{"compound": "a-HfO2 (6.7 OH/nm²)", "system": "reaction O-H* + Hf(NMe2)4 → O-Hf(NMe2)3* + HNMe2 (Hf(NMe2)4 = tetrakis(dimethylamido)hafnium) at a full inhibitor layer of phenylphosphonic acid (bound by PhPO3H2 + OH* → PC6H5O3* + H* + H2O; 3.3 per nm²), in-plane cell area 1.19 nm²", "method": "HSE06-D3(BJ)//r2SCAN+rVV10", "remark": "not checked against measurements; a lower path may exist; one patch of a glass that a learned potential made", "transition-state energy (relative to the separated reactants) [eV]": 1.68, "activation barrier (from the adsorbed state) [eV]": 2.74, "shift of the transition-state energy by the inhibitor (inhibited less uninhibited surface, each at its best site) [eV]": 3.73}
{"compound": "clean (0001) facet of Ru", "system": "reaction Hf(NMe2)4 → Hf(NMe2)3* + NMe2* (Hf(NMe2)4 = tetrakis(dimethylamido)hafnium) at a full inhibitor layer of butylsilane (bound by SiH3(nBu) → SiC4H10* + H2; 6.3 per nm²), less one molecule per cell,, lateral cell area 1.57 nm², under 10 Pa of gas", "method": "transition-state theory on optB88-vdW//r2SCAN+rVV10", "remark": "not checked against measurements; a surface atom is drawn up, over an unknown barrier; from a constrained structure, not a true saddle; the reference layer relaxed to a lower form; with estimated vibrations", "log10 of the rate constant of the reaction from the adsorbed state in s⁻¹ (250 °C)": -55.2}
{"compound": "a-SiO2 (4.1 OH/nm²)", "system": "(1,3-cyclohexadiene)(methylcyclopentadienyl)iridium adsorbed, in-plane cell area 1.45 nm²", "method": "r2SCAN+rVV10", "remark": "one patch of a glass that a learned potential made; the slab has a lower form", "shortest distance from the molecule's Ir to the surface's H [Å]": 2.49, "net Bader charge of the adsorbed molecule [e]": 0.11}
{"compound": "clean (100) facet of Cu", "system": "reaction [C6H6N]* + Hf(NMe2)4 → NMe2* + [C6H6N]Hf(NMe2)3 (Hf(NMe2)4 = tetrakis(dimethylamido)hafnium) at a full inhibitor layer of aniline (bound by aniline → C6H6N* + ½ H2; 3.9 per nm²), lateral cell area 1.01 nm², under 10 Pa of gas", "method": "transition-state theory on rev-vdW-DF2//r2SCAN+rVV10", "remark": "not checked against measurements; a surface atom is drawn up, over an unknown barrier; an inhibitor lifts off the surface, over an unknown barrier; an unconfirmed saddle; the separated products may be too high; with estimated vibrations", "log10 of the net rate per site in s⁻¹, ignoring competing reactions (150 °C)": -25.4, "log10 of the net rate per site in s⁻¹, ignoring competing reactions (250 °C)": -20.1, "log10 of the net rate per site in s⁻¹, ignoring competing reactions (350 °C)": -16.8}
{"compound": "clean (110) facet of W", "system": "reaction HfCp2Cl2 → C10H9Cl2Hf* + H* (by C-H scission; HfCp2Cl2 = dichlorobis(cyclopentadienyl)hafnium) at a full inhibitor layer of butanethiol (bound by BuSH → C4H9S* + ½ H2; 6.1 per nm²), less one molecule per cell,, in-plane cell area 1.48 nm²", "method": "r2SCAN+rVV10", "remark": "the inhibitors move aside, over an unknown barrier; the reference layer relaxed to a lower form", "Bader charge of the reacting C atom at the transition state [e]": -0.41, "Bader charge of the reacting H atom at the transition state [e]": -0.12}
{"compound": "clean TiN(100)", "system": "reaction Ir(acac)3 → IrC5H7O2* + C5H7O2* + C5H7O2* (in which further bonds part too; Ir(acac)3 = tris(acetylacetonato)iridium), in-plane cell area 1.78 nm²", "method": "RPBE//r2SCAN+rVV10", "remark": "r2SCAN+rVV10 missed its lab check on barriers; a structure isn't fully relaxed; the adsorbed molecule has a nearly broken bond", "activation barrier (from the adsorbed state) [eV]": -0.02}